{"formula": "intermediate in the aqueous oxidation of SiH2(SiH3)-SiH3 (a cluster model of silicon) by HO2⁻ at the Si-Si bond", "case": "6 further explicit waters, etchant at 1 mol/L, multistep oxidation; at this point: with the bond whole", "xc": "B3LYP-D4/C-PCM", "Si-Si bond distance (bond to the leaving group) [Å]": 2.367}
{"formula": "the first intermediate in the aqueous cleavage of the Si-Si bond of Si(SiH3)3-SiH3 (a cluster model of silicon) by water (helped by H3PO4)", "case": "3 further explicit waters, etchant at 1 mol/L, associative path; at this point: adduct", "xc": "B3LYP-D4/C-PCM", "Si-Si bond distance (bond to the leaving group) [Å]": 2.828, "new-bond length d(Si–O) [Å]": 1.807, "∠(new bond, bond to LG) [°]": 177}
{"formula": "the second transition state in the aqueous cleavage of the Si-Si bond of SiH(SiH3)(OH)-SiH3 (a cluster model of silicon) by HF2⁻ with NH4⁺", "case": "3 further explicit waters, etchant at 1 mol/L, its parts already together, associative path; at this point: Si-Si breaks and 3 H transfers", "xc": "B3LYP-D4/C-PCM", "Si-Si bond distance (bond to the leaving group) [Å]": 3.577, "imag. freq. (abs. value) [cm⁻¹]": 60}
{"formula": "second transition state in the aqueous oxidation of the Si-Si bond of SiH(OH)-Si on an edge of a ten-atom cage cut from silicon and capped with H, as on a (100) face (a cluster model of silicon) by H2O2 with HF", "case": "3 further explicit waters, etchant at 1 mol/L, its parts already together, multistep oxidation; at this point: Si-O forms, Si-Si breaks, O-O breaks and 3 H transfers", "xc": "B3LYP-D4/C-PCM", "Si-Si bond distance (bond to the leaving group) [Å]": 2.483, "imag. freq. (abs. value) [cm⁻¹]": 350}